Calculated properties

We ran r²SCAN+rVV10 on monoclinic sodium gold selenide (Na₅AuSe₁₂) in P2₁ and found that its electron mass (along b) is 1.6 m_e, its electron mass (at 10° from [101]) is 2.2 m_e and its electron mass (at 2° from [10−1]) is 4.4 m_e.
When monoclinic mercury plutonium bromide (HgPuBr₆) in C2/m is calculated with r²SCAN+rVV10, the electron mass (at 5° from [10−1]) is 3.1 m_e and the electron mass (at 5° from [101]) is 5.8 m_e.
When tetragonal barium gallium aluminum sulfide (BaGaAlS₄) in P4/nbm is calculated with r²SCAN+rVV10, the electron mass (in the ab plane) is 0.50 m_e and the electron mass (along c) is 0.30 m_e.
When SrNd2Al2O7 in I4/mmm is calculated with r2SCAN, the electron mass (in the ab plane) is 0.55 m_e and the electron mass (along c) is 0.79 m_e.
We ran r2SCAN on SrCaLaSbO6 in P-1 and found that its electron mass (at 10° from the normal to the ab plane) is 0.66 m_e, its electron mass (at 12° from b) is 0.83 m_e and its electron mass (at 6° from the normal to the bc plane) is 0.91 m_e.
We ran r²SCAN+rVV10 on rhombohedral magnesium cadmium selenide (MgCdSe₂) in R3m and found that its electron mass (in the ab plane) is 0.16 m_e and its electron mass (along c) is 0.18 m_e.
We ran r²SCAN+rVV10 on monoclinic magnesium cadmium telluride (Mg₂CdTe₃) in Cc and found that its electron mass (at 4° from [101]) is 0.18 m_e and its electron mass (across that direction) is 0.19 m_e.
When Rb2PaU2Se6 in C2/m is calculated with r²SCAN+rVV10, the electron mass (along b) is 0.67 m_e, the electron mass (at 7° from a) is 0.75 m_e and the electron mass (at 7° from the normal to the ab plane) is 1.4 m_e.
We ran r2SCAN on orthorhombic sodium lithium copper fluoride (Na₄LiCuF₈) in Cmmm and found that its electron mass (along b) is 38 m_e and its electron mass (along a) is 43 m_e.
When rhombohedral potassium lanthanum neptunium telluride (K₄La₃NpTe₈) in R3̄m is calculated with r²SCAN+rVV10, the electron mass (in the ab plane) is 0.58 m_e and the electron mass (along c) is 0.83 m_e.
When monoclinic potassium gold fluoride (KAu₂F₇) in C2/c is calculated with r2SCAN, the electron mass (normal to the bc plane) is 2.3 m_e and the electron mass (along c) is 18 m_e.
When orthorhombic CaErO(BO₃) in Pnma is calculated with r2SCAN, the electron mass (along b) is 0.40 m_e, the electron mass (along c) is 0.67 m_e and the electron mass (along a) is 0.75 m_e.
When orthorhombic calcium gallium arsenide (Ca₃GaAs₃) in Cmce is calculated with r²SCAN+rVV10, the electron mass (along b) is 0.41 m_e, the electron mass (along c) is 0.42 m_e and the electron mass (along a) is 0.73 m_e.
When rhombohedral lithium manganese chromium oxide (LiMn₂Cr₃O₈) in R3m is calculated with r²SCAN+U, the electron mass (in the ab plane) is 1.4 m_e and the electron mass (along c) is 0.94 m_e.
We ran r2SCAN on BaO2 in Pnma and found that its electron mass (along b) is 0.94 m_e, its electron mass (along c) is 1.9 m_e and its electron mass (along a) is 9.5 m_e.
We ran r²SCAN+rVV10 on triclinic BC₉N₂Br₂Cl₅F₂ in P1̄ and found that its electron mass (at 17° from b) is 4.5 m_e, its electron mass (at 18° from the normal to the bc plane) is 15 m_e and its electron mass (at 13° from the normal to the ab plane) is 20 m_e.